First-principles data

KI in Pm-3m, (110) surface, 6.1 Å film; r2SCAN (remark: doubtful: it includes the strain energy of another functional's geometry); surface energy: 0.15 J/m² [experiment: KI (Fm-3m): surface energy = 0.139 J/m² ((001) face, extrapolated to 0 K, cleavage or contact angle)]
tetragonal ordered Si0.5Sn0.25Ge0.25 in P-4m2, No. 115; r2SCAN; volume: 24.2 Å³ per atom
Nb4AsP3 in Cm, under +1% of biaxial strain in the (001) plane ({101} on the underlying tetragonal axes); LDA; lattice constant a: 11.90 Å; lattice constant b: 3.350 Å; lattice constant c: 6.643 Å
monoclinic BST50 in Pm, No. 6; PBEsol; lattice constant a: 3.961 Å; lattice constant b: 3.931 Å; lattice constant c: 7.912 Å; β of the conventional cell: 90.14 °